First-principles data

compound & space group & system & theory & remark & formation energy [eV] \\
\hline
Pb$_3$SnS$_4$ & P-1 & neutral Pb-on-Sn antisite defect, 32-atom supercell, elemental reference states & PET-OMAD-S (machine-learned potential) & - & -0.17 \\
InGa4AsSb4 & R3m & neutral As-on-Sb antisite (site 4 of 4), 30-atom cell, from the pure elements & r²SCAN+SOC & doubtful: it includes the strain energy of another functional's geometry & -0.21 \\
Al$_6$PAsSb$_4$ & P1 & neutral native P interstitial, 48-atom supercell, elemental reference states & DFT-LDA & doubtful: it includes the strain energy of another functional's geometry & 1.65 \\
Na$_2$TlBiI$_6$ & R3 & neutral H in an interstitial position, 30-atom supercell, elemental reference states & r²SCAN+D3(BJ) & doubtful: it includes the strain energy of another functional's geometry & 1.65 \\
MnTe2 & Cmcm & neutral Te-on-Mn antisite, 24-atom cell, Mn-rich & vdW-DF2 & doubtful: it includes the strain energy of another functional's geometry & 2.89 \\
Ta5GaB2 & Fmmm & neutral Ga-on-Ta antisite (3-fold site), 32-atom cell, from the pure elements & HSE06 hybrid DFT & doubtful: it includes the strain energy of another functional's geometry & 2.58 \\
Ag$_7$Al & P-1 & neutral N in an interstitial position, 24-atom supercell, Ag-rich conditions & GGA-PBEsol & - & 1.88 \\
SrIrZnO5 & C2/c & neutral Ir-on-Zn antisite, 32-atom cell, from the pure elements & r²SCAN+D3(BJ) & doubtful & 2.76 \\
Rb$_2$MnI$_6$ & Fm-3m & neutral I-on-Mn antisite defect, 36-atom supercell, elemental reference states & GGA-PBEsol & - & 1.97 \\
Y$_2$ScGa$_9$ & P4/mmm & neutral vacant Ga site (site 1 of 4), 24-atom supercell, elemental reference states & GGA-PBEsol & - & 1.13 \\
LiBaP & P6$_3$/mmc & neutral vacant Li site, 24-atom supercell, elemental reference states & PBEsol+D3(BJ) & doubtful: it includes the strain energy of another functional's geometry & 1.88 \\
IrCo$_3$Si$_2$ & Pmc2$_1$ & neutral vacant Si site (10-fold site), 24-atom supercell, elemental reference states & SOGGA & doubtful: it includes the strain energy of another functional's geometry & 4.18 \\
CuGaSi$_2$O$_6$ & R3 & neutral Ga-on-Cu antisite defect, 40-atom supercell, elemental reference states & r2SCAN meta-GGA & - & 2.03 \\
Mg$_2$Ag$_5$Cu & Pbam & neutral Ag-on-Mg antisite defect, 32-atom supercell, elemental reference states & SCAN+rVV10 & doubtful: it includes the strain energy of another functional's geometry & 0.62 \\
YTi$_2$Rh$_2$ & I4/mmm & neutral vacant Rh site, 25-atom supercell, elemental reference states & HSE06 hybrid DFT & doubtful: it includes the strain energy of another functional's geometry & 3.95 \\
ordered In$_{0.5}$Ga$_{0.5}$S$_{0.5}$Se$_{0.5}$ & C2/m & neutral O in an interstitial position, 24-atom supercell, elemental reference states & HSE06+D3(BJ) & doubtful: it includes the strain energy of another functional's geometry & -1.08 \\
Sc3N2 & P-3m1 & neutral Sc vacancy (3-fold site), 35-atom cell, Sc-rich & GGA-PBEsol & - & 3.59 \\
Ba$_2$CuBiO$_6$ & I4/mmm & neutral vacant Bi site, 40-atom supercell, elemental reference states & r2SCAN meta-GGA & - & 7.84 \\
PdNb$_2$S$_6$ & C2/m & neutral native Pd interstitial, 27-atom supercell, elemental reference states & HSE06 hybrid DFT & doubtful: it includes the strain energy of another functional's geometry & -0.07 \\
WCo4NiSi9 & R3m & neutral Co vacancy (site 1 of 4), 45-atom cell, from the pure elements & AM05 & doubtful: it includes the strain energy of another functional's geometry & 2.80 \\
SrMg$_7$Al$_5$ & Cm & neutral Mg-on-Al antisite defect (12-fold site), 26-atom supercell, elemental reference states & optPBE-vdW & doubtful: it includes the strain energy of another functional's geometry & 0.08 \\
ordered InP$_{0.125}$As$_{0.75}$Sb$_{0.125}$ & Cm & neutral vacant In site (site 3 of 8), 32-atom supercell, elemental reference states & BEEF-vdW & doubtful: it includes the strain energy of another functional's geometry & 2.67 \\
Sr$_3$Al$_2$Hf$_3$O$_{12}$ & R3 & neutral vacant Al site (site 2 of 2), 40-atom supercell, elemental reference states & GGA-PBEsol & - & 11.30 \\
ZrTi$_2$NiSi$_4$ & Pm & neutral vacant Ni site, 32-atom supercell, elemental reference states & HSE06 hybrid DFT & doubtful: it includes the strain energy of another functional's geometry & 1.37 \\
MgRh$_3$B & Amm2 & neutral Mg-on-Rh antisite defect (14-fold site), 30-atom supercell, elemental reference states & r²SCAN+SOC & doubtful: it includes the strain energy of another functional's geometry & 0.65 \\
FeWO4Cl & P4/nmm & neutral W vacancy, 28-atom cell, from the pure elements & rVV10 & not the ground state & 11.22 \\
CuRh$_2$Sn$_2$ & Pmma & neutral vacant Rh site (10-fold site), 30-atom supercell, elemental reference states & HSE06 hybrid DFT & doubtful: it includes the strain energy of another functional's geometry & 1.36 \\
NaBa$_3$IrO$_6$ & R-3c & neutral vacant Ba site, 44-atom supercell, elemental reference states & PET-OMat-S (machine-learned potential) & - & 4.88 \\
SrSnHf$_2$O$_6$ & R3 & neutral vacant O site (next to 2 Hf and 1 Sn), 30-atom supercell, elemental reference states & MACE-MPA-0 (machine-learned potential) & - & 5.23 \\
MoPd$_3$ & I4/mmm & neutral Mo-on-Pd antisite defect (site 2 of 2), 36-atom supercell, Mo-rich conditions & mBEEF & doubtful: it includes the strain energy of another functional's geometry & 0.50 \\
Ta$_2$Nb$_4$As$_3$P$_3$ & Imm2 & neutral vacant Ta site (next to 2 As and 4 P), 48-atom supercell, elemental reference states & GGA-PBEsol & - & 4.08 \\
VW$_3$CN$_3$ & P3m1 & neutral vacant W site (site 1 of 3), 32-atom supercell, elemental reference states & HSE06 hybrid DFT & doubtful: it includes the strain energy of another functional's geometry & 2.17 \\